{"compound": "ordered Sn0.5Si0.5C", "space_group": "P3m1", "method": "DFT-PBEsol", "E_f [eV atom⁻¹]": 0.40}
{"compound": "lead(II) tungstate (PbWO4)", "space_group": "I4_1/amd", "method": "DFT-r2SCAN", "E_f [eV atom⁻¹]": -2.04, "observed": "PbWO4 (I41/a): formation enthalpy -1121 kJ/mol (298 K)"}
{"compound": "ordered Sn0.5Ge0.5Se", "space_group": "Pmc2_1", "method": "MS2", "remark": "doubtful: it includes the strain energy of another functional's geometry", "E_f [eV atom⁻¹]": -0.29}
{"compound": "ordered Sc0.5In0.5N", "space_group": "P3m1", "method": "LAK", "E_f [eV atom⁻¹]": -1.02}
{"compound": "Nd2NiO4", "space_group": "I4/mmm", "method": "DFT-PBE", "remark": "not the ground state", "E_f [eV atom⁻¹]": -2.49}
{"compound": "Ni3Sn3Bi", "space_group": "Cm", "method": "DFT-r2SCAN", "remark": "doubtful: it includes the strain energy of another functional's geometry", "E_f [eV atom⁻¹]": -0.11}
{"compound": "Pb3HfTi2O9", "space_group": "Cmmm", "method": "revPBE", "E_f [eV atom⁻¹]": -2.30}
{"compound": "Hf2TiN3", "space_group": "P2/m", "method": "DFT-PBEsol", "E_f [eV atom⁻¹]": -2.17}
{"compound": "ordered Zr0.75Hf0.25O2", "space_group": "R-3m", "method": "SevenNet-0 (machine-learned potential)", "E_f [eV atom⁻¹]": -3.36}
{"compound": "Mg3SeTe2", "space_group": "Imm2", "method": "DFT-PBEsol", "E_f [eV atom⁻¹]": -0.94}
{"compound": "AlSi2NbO8", "space_group": "I-4m2", "method": "DFT-PBE", "E_f [eV atom⁻¹]": -2.66}
{"compound": "Sc4Mn3Fe5", "space_group": "P63/mmc", "method": "DFT-PBE", "E_f [eV atom⁻¹]": -0.21}
{"compound": "ordered Mg0.625Zn0.375S0.875Se0.125", "space_group": "P3m1", "method": "PET-OMat-S (machine-learned potential)", "E_f [eV atom⁻¹]": -1.16}
{"compound": "ordered SnS1.75Te0.25", "space_group": "P3m1", "method": "PBE+D3(BJ)", "E_f [eV atom⁻¹]": -0.45}
{"compound": "zinc germanium dinitride (ZnGeN2)", "space_group": "R-3m", "method": "PET-OMAD-S+D3(BJ) (machine-learned potential)", "E_f [eV atom⁻¹]": -0.06}
{"compound": "Ga2CO", "space_group": "P-6m2", "method": "SevenNet-l3i5 (machine-learned potential)", "E_f [eV atom⁻¹]": -0.41}
{"compound": "Pt2NCl", "space_group": "P-4m2", "method": "MACE-MPA-0 (machine-learned potential)", "E_f [eV atom⁻¹]": 0.30}
{"compound": "ordered Hf0.5Ti0.5SiO4", "space_group": "P2", "method": "RPBE", "remark": "doubtful: it includes the strain energy of another functional's geometry", "E_f [eV atom⁻¹]": -2.64}
{"compound": "ordered Na0.5Li0.5NbO3", "space_group": "R3", "method": "optB88-vdW", "E_f [eV atom⁻¹]": -2.73}
{"compound": "InPN2", "space_group": "P3m1", "method": "SevenNet-0 (machine-learned potential)", "E_f [eV atom⁻¹]": 0.09}
{"compound": "NbGe2Sb", "space_group": "R3m", "method": "DFT-r2SCAN", "E_f [eV atom⁻¹]": 0.13}
{"compound": "CuGaSiO4", "space_group": "C2/m", "method": "AM05", "remark": "doubtful: it includes the strain energy of another functional's geometry", "E_f [eV atom⁻¹]": -1.62}
{"compound": "Co5Ni3SiGe3", "space_group": "P3m1", "method": "MACE-MPA-0 (machine-learned potential)", "E_f [eV atom⁻¹]": -0.23}
{"compound": "CsHClF", "space_group": "Ima2", "method": "DFT (LDA)", "remark": "doubtful: it includes the strain energy of another functional's geometry", "E_f [eV atom⁻¹]": -2.00}